Computed values

Formula & Space group & System & experiment & Functional & Computed Eg [eV] \\
\hline
Al₆P₃As₂Sb & No. 156 & in the Ga₆P₃As₂Sb lattice & - & PW91 & 0.45 \\
Si₂GeO₆ & No. 21 & +2.4% [100] uniaxial strain & - & HSE06@PBE & 6.53 \\
zinc-blende SiGe & - & - & Si0.5Ge0.5 (alloy, amorphous): optical gap = 1.43 eV (film, hydrogenated a-Si,Ge:H, about 50 at.% Ge, magnetron sputtered, Tauc plot) & AM05 & 0.63 \\
Ta₂CaLi₂O₇ & No. 139 & - & - & LAK & 2.89 \\